When the exit-channel complex of the gas-phase MoO2F2 + AlH(CH3)2 → MoH(O)2F + Al(CH3)2F ligand exchange (singlet) is calculated with ωB97X-D3(BJ), the r_Al–F (bond formed during the reaction) is 1.80 Å and the Mayer bond order of the Al–F bond formed in the reaction is 0.62.
We ran ωB97X-D3(BJ) on the reactant complex of the gas-phase ligand exchange MoF6 + AlI3 → MoF5I + AlFI2 (singlet) and found that its r_Al–F (bond formed during the reaction) is 1.96 Å and its Mayer bond order of the Al–F bond formed in the reaction is 0.34.
We ran ωB97X-D3(BJ) on the exit-channel complex of the gas-phase IrF6 + AlCl3 → IrClF5 + AlCl2F ligand exchange (quartet) and found that its r_Al–F (bond formed during the reaction) is 1.64 Å and its Mayer bond order of the Al–F bond formed in the reaction is 1.18.
We ran ωB97X-D3(BJ) on gaseous AlF2⁺ (singlet, cation of: aluminium difluoride) and found that its centre-to-ligand Al–F distance is 1.592 Å and its F–Al–F interatomic angle is 180 deg.